DFT results

r2SCAN+rVV10 gives GdGaCl (space group P-3m1) a modulus of rigidity of 24 GPa and a Young's modulus E of 59 GPa.
r2SCAN predicts that Ti2CN (space group P4/mmm) has a ΔE_f of -1.50 eV/atom.
r2SCAN predicts that ThRhGa (space group P-62m) has a density of 11.01 g cm⁻³, a decomposition energy (negative if stable) of -56 meV per atom, a cohesive energy of the solid of 5.68 eV/atom and a D(E_F) of 0.59 per eV per atom.
r2SCAN+U predicts that Cu2CdO4 (space group I4_1/amd) has a V/N of 12.2 Å³/atom.
r2SCAN gives the (0001) face of MgFe6Ge6 (space group P6/mmm) a work function φ of 5.06 eV.
r2SCAN gives scheelite-type NaNdMo2O8 a density of 5.04 g cm⁻³ and a decomposition energy (negative if stable) of -41 meV per atom.
r2SCAN gives Sr3LaFe2Ta2O12 (space group P1) a V/N of 12.7 Å³/atom.
r2SCAN+rVV10 predicts that ScMgIn (space group P6_3/mmc) has a width of the photon-energy interval showing hyperbolic behaviour of 0.00 eV, a C*_ab of 4, a color coordinate L* of 78.3, an a* of 2, a CIE b* of -4 and a minimum principal-axis plasma energy ħω_p,min of 2.68 eV.
Boltzmann equation in r2SCAN+D3 gives ZrVCl6 (space group P-31c) (temperature: 300) (remark: without scattering by spins) an isotropic average of the lattice thermal conductivity tensor at 300 K (Boltzmann transport, r2SCAN meta-GGA) of 2.27 W/(m·K), a lattice contribution to the thermal conductivity along the least conducting axis at 300 K, calculated by solving the BTE with the r²SCAN functional of 0.70 W/(m·K) and an anisotropy factor κ_lat(max)/κ_lat(min) at T = 300 K from the BTE with the r2SCAN meta-GGA of 4.36.
r2SCAN+U predicts that CrVMoO7 (space group P-1) has a phonon mean free path at 50% cumulative lattice thermal conductivity at 300 K (BTE, r2SCAN+U) of 4.8 nm and a 4-phonon to total scattering rate ratio τ_4ph⁻¹/τ_tot⁻¹ for heat-carrying modes (phonon BTE, r2SCAN+U, 300 K) of 31.8 %.
r2SCAN with independent particles and HSE06's gap gives LiMgAlMo3O12 (space group P-1) an Abbe value of 31.9, a spread of the absorption onset energy E_onset between polarisations of 0.18 eV, a high-frequency dielectric constant ε_∞ in the independent-particle approximation of 3.59, a photovoltaic efficiency limit for an absorber thickness of 500 nm of 0.0 % and an α(589 nm) of 0.00 per μm.
r2SCAN gives the (103) surface of WMoC2 (space group Pmm2) a surface energy of 3.68 J m⁻².
r2SCAN gives Tl3Cu3Ta2S8 (space group C2) a net magnetic moment μ of 0.00 μB/atom.
r2SCAN+rVV10 predicts that YAgTe2 (space group P-421m) has a r2SCAN Boltzmann-transport lattice thermal conductivity κ_l along the best-conducting direction at 300 K of 1.13 W/(m·K).
an optimally tuned hybrid with spin-orbit coupling gives RbScO2 (space group R-3m) a calculated bandgap energy of 5.75 eV.
r2SCAN gives LaScTeO6 (space group P312) a density of 5.33 g cm⁻³, a decomposition energy (negative if stable) of 9 meV per atom and a cohesive energy of the solid of 5.74 eV/atom.
HSE06 predicts that zinc-blende GeSi (space group F-43m) has a ΔE_f of 0.02 eV/atom.
r2SCAN gives the (111) face of B19 WIr a work function φ of 4.94 eV.
r2SCAN+rVV10, with independent particles gives NaGa2Sn2 (space group I4/mmm) a k_film(193 nm) of 1.96 and a Re(ñ) of the film at 193 nm of 0.45.
r2SCAN predicts that YAl7N8 (space group Cm) has a r2SCAN phonon thermal conductivity in the a direction at 300 K from Boltzmann transport theory of 39.50 W/(m·K), a κ_L along b at 300 K (r2SCAN, phonon BTE) of 42.93 W/(m·K), a phonon thermal conductivity along the c axis at 300 K from r2SCAN Boltzmann transport calculations of 40.90 W/(m·K), a phonon MFP at 50% of cumulative κ_L at 300 K from the Boltzmann transport equation with r2SCAN of 122.2 nm, an isotopically pure average lattice thermal conductivity at 300 K (r2SCAN, BTE) of 41.06 W/(m·K) and a four-phonon contribution to the total scattering rate of heat-carrying phonons at 300 K (BTE, r2SCAN) of 2.0 %.
phonons alone in r2SCAN, at 300 K predicts that Mg4Ag3 (space group I4/mmm) has an electronic mean free path ℓ at T = 300 K from r²SCAN, with any spin–orbit coupling correction included of 25.0 nm and a r2SCAN electron-phonon resistivity at 300 K, SOC-corrected where applicable of 4.43 micro-ohm cm.
HSE06 gives CrVO4-type InPO4 (space group Cmcm) a calculated bandgap energy of 4.48 eV. When it is measured, the band gap is 4.5 eV (orthorhombic).
r2SCAN predicts that BaPbSi2O6 (space group P2_1) has a ΔE_f of -2.79 eV/atom.
r2SCAN+rVV10, for the best-conducting or the mean polarisation predicts that CdSn2As2 (space group I4_1/amd) (remark: above a zero of ε1 at 0.61 eV that is too damped to count) has a lowest plasmon energy (best-conducting or mean polarization) of 13.99 eV.